DFT results

| compound | system | method | remark | result |
|---|---|---|---|---|
| amorphous In-Ga mixed oxide with a molar In-to-Ga ratio of 3:1 | O atom (neighbours Ga at 1.89 Å (which has 4 O), Ga at 1.99 Å (5 O), In at 2.20 Å (6 O), In at 2.31 Å (7 O); 2.47 Å from the defect) at interstitial H (charge -1; as H on metal; nearest metals Ga at 1.7 Å, In at 2.0 Å, Ga at 2.6 Å, In at 3.6 Å and Ga at 3.7 Å) | r²SCAN | such values missed their lab check; a learned potential made the glass; usually not the lowest form at this charge | oxygen-17 quadrupolar coupling C_Q -1.90 MHz; EFG asymmetry parameter η 0.74 |
| InGaZnO4 in a low-density amorphous state at 5.24 g/cm³ | O atom (bonded to 2 In, 1 Ga and 1 Zn; 3.09 Å from the defect) at an O vacancy with one H 3.9 Å away (charge -1; as H on metal; the missing O was bonded to 2 In and 1 Ga; the metals nearest to the vacant site are In at 1.6 Å, In at 2.0 Å, In at 2.9 Å, In at 3.5 Å and Ga at 3.5 Å) | LAK on r²SCAN geometries | such values missed their lab check; a learned potential made the glass; metals trap two of the electrons, and in HSE06 such forms are almost never as stable as charge +1 | oxygen-17 quadrupolar coupling C_Q 1.75 MHz |
| amorphous oxide with a metal composition of In:Ga:Zn = 1:4:1 | O atom (bonded to 2 In, 1 Ga and 1 Zn; 3.88 Å from the defect) at an O vacancy holding two H (charge 0; as two H on metals; the missing O was bonded to 3 Ga and 1 Zn; nearest metals Ga at 1.7 Å, Ga at 2.0 Å, Ga at 2.4 Å, Zn at 2.7 Å and Ga at 3.5 Å) | HSE06 on r²SCAN geometries | such values missed their lab check; a learned potential made the glass; the sign means little, as η is near 1 | oxygen-17 quadrupolar coupling C_Q -3.31 MHz |
| amorphous oxide with a metal composition of In:Ga:Zn = 2:3:1 | O atom (bonded to 3 In and 1 Zn; to 2 In and 1 Zn without the defect; 3.17 Å from the defect) at an O vacancy holding one H (charge -1; as H on metal; the missing O was bonded to 1 In, 2 Ga and 1 Zn; nearest metals Ga at 1.6 Å, Ga at 1.8 Å, Zn at 2.5 Å, In at 2.8 Å and Ga at 3.3 Å) | r²SCAN | such values missed their lab check; a learned potential made the glass; metals trap two of the electrons, and in HSE06 such forms are almost never as stable as charge +1 | oxygen-17 quadrupolar coupling C_Q 2.75 MHz; EFG asymmetry parameter η 0.84 |
| amorphous oxide with a metal composition of In:Ga:Zn = 1:2:1 | O atom (bonded to 1 In, 1 Ga and 1 Zn at 1.82 to 2.14 Å), defect-free, quenched sample 5 | LAK on r²SCAN geometries | such values missed their lab check; a learned potential made the glass | oxygen-17 quadrupolar coupling C_Q 4.40 MHz |
| amorphous oxide with a metal composition of In:Ga:Zn = 1:1:2 | O atom (neighbours Ga at 1.85 Å (which has 4 O), Zn at 1.90 Å (4 O), Ga at 1.94 Å (3 O); 3.09 Å from the defect) at an O vacancy holding one H (charge -1; as H on metal; the missing O was bonded to 1 Ga and 2 Zn; nearest metals Zn at 1.6 Å, Ga at 1.7 Å, Zn at 2.1 Å, Zn at 3.2 Å and Ga at 3.3 Å) | r²SCAN | such values missed their lab check; a learned potential made the glass; it may ionize in a larger cell; metals trap two of the electrons, and in HSE06 such forms are almost never as stable as charge +1 | oxygen-17 quadrupolar coupling C_Q 5.25 MHz; EFG asymmetry parameter η 0.49 |
| amorphous Ga-Zn mixed oxide with a molar Ga-to-Zn ratio of 5:1 | O atom (bonded to 1 Ga and 2 Zn; to 2 Ga and 2 Zn without the defect; 3.31 Å from the defect) at interstitial H (charge -1; as a hydroxyl; nearest metals Zn at 2.5 Å, Ga at 2.5 Å, Ga at 2.6 Å, Ga at 2.6 Å and Ga at 2.8 Å) | HSE06 on r²SCAN geometries | such values missed their lab check; a learned potential made the glass; metals trap two of the electrons | oxygen-17 quadrupolar coupling C_Q -3.45 MHz |
| amorphous In-Zn oxide (In:Zn = 2:1) | O atom (bonded to 4 In; 3.34 Å from the defect) at interstitial H (charge -1; as a hydroxyl; nearest metals In at 2.2 Å, In at 2.5 Å, Zn at 2.5 Å, In at 2.9 Å and Zn at 3.2 Å) | LAK on r²SCAN geometries | such values missed their lab check; a learned potential made the glass; it may ionize in a larger cell; metals trap two of the electrons, and in HSE06 such forms are almost never as stable as charge +1 | oxygen-17 quadrupolar coupling C_Q 1.47 MHz |